DFT results

According to PBEsol, the Ga(i)[0] defect in orthorhombic InGa3Al2N6 (C222) (24-atom cell, from the pure elements) has a defect formation energy of 7.44 eV. According to LDA, tetragonal Heusler FeRh2Sn has a density of states within about 0.2 eV of the Fermi level of 0.998 states/eV per atom, a mean Fermi velocity of 2.480 10⁵ m/s, a spin polarisation near the Fermi level of -66.16 % and a largest spin moment on one atom of 2.938 μB. According to PBEsol, inverse Heusler Mn2FeAl (remark: doubtful) has a density of states within about 0.2 eV of the Fermi level of 1.169 states/eV per atom, a mean Fermi velocity of 1.130 10⁵ m/s, a spin polarisation near the Fermi level of 91.33 %, a shear modulus (Hill average) of 81.20 GPa, a Young's modulus (Hill average) of 211.0 GPa and an elastic constant C11 of 234.2 GPa. At the r²SCAN level, orthorhombic Ru2Ni3Al2Si3 (Amm2) (remark: doubtful: the cell and its end members may not have kept one structure) shows an energy of mixing from Ru2Ni3Al5 and Ru2Ni3Si5 in the Cmmm structure of -69.94 meV/atom. At the PBEsol level, tetragonal Ti6MoCu (I4/mmm) shows an energy of formation of -0.05 eV per atom. According to PBEsol, the V(Y)[0] defect in tetragonal YRh4CuGa2 (P4/mmm) (32-atom cell, from the pure elements) has a defect formation energy of 3.90 eV. According to PET-OMAD-S (machine-learned potential), BaYBi (I4/mmm) has a volume of 36.3 Å³ per atom. At the MS0 level, orthorhombic Cs2AcYTe4 (Imm2) shows a computed band gap of 2.01 eV. According to N12, the Ag(Ta)[0] defect in cubic TaCo4Ag (F-43m) (24-atom cell) has a density of states within about 0.4 eV of the Fermi level of 1.346 states/eV per atom, a spin polarisation near the Fermi level of -53.38 %, a net spin moment of the cell of 17.75 μB and a largest spin moment on one atom of 1.246 μB. According to PET-OMat-S (machine-learned potential), monoclinic Mo4Mn5CrFe2 (C2/m) has an energy of formation of -0.05 eV per atom. At the HSE06 level, tetragonal BaAuSn3 (I4mm) (remark: doubtful: it includes the strain energy of another functional's geometry) shows an energy of formation of -0.54 eV per atom. According to PBEsol, the V(Rh)[0] defect in tetragonal SrMgRh2Ge2 (P4mm) (24-atom cell) has a density of states within about 0.4 eV of the Fermi level of 0.445 states/eV per atom. According to optB88-vdW, 1T-titanium(IV) telluride has a density of states within about 0.4 eV of the Fermi level of 0.547 states/eV per atom. At the r2SCAN+SOC level, trigonal Ir2In3 (P-3m1) shows a volume of 19.5 Å³ per atom. According to PBEsol, tetragonal V4CrMn (P4/mmm) (remark: without LO-TO splitting) has a top optical phonon of 331 cm⁻¹. According to HSE06, tetragonal Co8Ga (001) (I4/mmm) (3.5 Å film) (remark: doubtful: the cells may be in different spin or electronic states, so their differences needn't come from the stated change) has a net moment of 1.67 μB per atom. According to rev-vdW-DF2, 2H-niobium(IV) selenide (P6_3/mmc) (remark: doubtful: the cells may differ in a second way, such as a distortion that only some of them made, so their differences needn't come from the stated change) has a density of states within about 0.4 eV of the Fermi level of 0.743 states/eV per atom. At the r2SCAN+D3(BJ)-ATM level, a neutral La vacancy in BaLaAl2O6 (Fm-3m) (40-atom cell) shows a density of states within about 0.4 eV of the Fermi level of 0.743 states/eV per atom. At the PBEsol level, a thin (10-10)-oriented layer of Ti2Sn (about 8 Å thick, with Ga for the outermost Sn) shows a mean distance to the nearest neighbour of 2.621 Å, a height between the outermost atoms of 6.629 Å and a distance from a replaced site to the nearest atom of the rest of the film of 2.538 Å. According to HSEsol, rhombohedral Pb3Sn2Se2Te3 (R3m) has a computed band gap of 0.52 eV. According to rVV10, monoclinic HfSeTe (Cm) has a volume of 28.8 Å³ per atom. According to r2SCAN+D3(BJ), the H(O) defect (4-fold site) in high-pressure clinoenstatite (magnesium metasilicate) (1 in 24) (remark: doubtful: it includes the strain energy of another functional's geometry) has a substitution energy of 7.76 eV. At the WC level, orthorhombic WNi2 (110) (Immm) (4.2 Å film) shows a density of states within about 0.2 eV of the Fermi level of 1.004 states/eV per atom. At the rVV10 level, Ca2LaInSe2S2 (P2/m) (remark: doubtful: it includes the strain energy of another functional's geometry) shows an energy of formation of -1.78 eV per atom. According to OFR2, tetragonal MoIr6Ga (P4/mmm) has a density of states within about 0.4 eV of the Fermi level of 0.620 states/eV per atom. At the PBEsol level, monoclinic CuCd2InSe4 (010) (Cm) (10.5 Å film) shows an electron affinity of 4.45 eV. According to HSE06, the V(C)[0] defect (site 3 of 3) in orthorhombic Ta2W3C5 (Amm2) (30-atom cell, from the pure elements) (remark: doubtful: it includes the strain energy of another functional's geometry) has a defect formation energy of 1.38 eV. According to r²SCAN, the Bi(Ca) defect (site 1 of 3) in monoclinic SrCa5O6 (C2/m) (1 in 15) has a lattice constant a of 5.960 Å, a lattice constant b of 10.50 Å, a lattice constant c of 5.942 Å, a mean distance from the doped site to its 6 nearest neighbours of 2.557 Å and a change in volume per atom of 1.715 %. According to r²SCAN, the (001) surface of monoclinic lanthanum sesquiselenide (La2Se3) (P2_1/m) (8.4 Å film) has a surface energy of 0.88 J/m². According to r²SCAN, the (100) surface of Hf3C2O (C2/m) (14.6 Å film) has a density of states within about 0.2 eV of the Fermi level of 0.372 states/eV per atom. At the PBEsol level, monoclinic Au2Ag12In5 (100) (C2/m) (13.1 Å film) shows a work function of 4.25 eV. According to PBEsol, a neutral Al-on-Zn antisite in BaZnGa2Al (I-4m2) (25-atom cell) has a density of states within about 0.4 eV of the Fermi level of 0.301 states/eV per atom.